Computed values

We ran r2SCAN on the lanthanum ruthenium iridium boride LaRu2IrB2 (Cmmm) and found that its volume is 13.6 Å³ per atom. When C18H18S4 (P21/c) is calculated with r²SCAN+rVV10, the volume is 10.1 Å³ per atom. We ran r2SCAN on the strontium copper sulfide SrCu3S3 (R-3) and found that its volume is 19.1 Å³ per atom. When intermetallic BaCu5In (I-4m2) is calculated with r2SCAN, the volume is 17.2 Å³ per atom. When AtO2PbSb (Cmcm) is calculated with r2SCAN, the volume is 23.0 Å³ per atom. When CaFeV(P2O7)2 (P1) is calculated with r²SCAN+U, the volume is 12.6 Å³ per atom. We ran r2SCAN on the strontium calcium zinc oxide SrCa2ZnO4 (Cmcm) and found that its volume is 14.1 Å³ per atom. When LaAuH (P4/nmm) is calculated with r2SCAN, the volume is 19.4 Å³ per atom. When V3Cr2Al (P4/mmm) is calculated with r2SCAN, the volume is 13.4 Å³ per atom. When Ni6Zn2CN (P4/mmm) is calculated with r2SCAN, the volume is 10.4 Å³ per atom. When AgAsRb2S4 (Fddd) is calculated with r²SCAN+rVV10, the volume is 28.7 Å³ per atom. When the potassium nickel iron bromide KNiFe2Br8 (P1) is calculated with r²SCAN+U+rVV10, the volume is 29.7 Å³ per atom.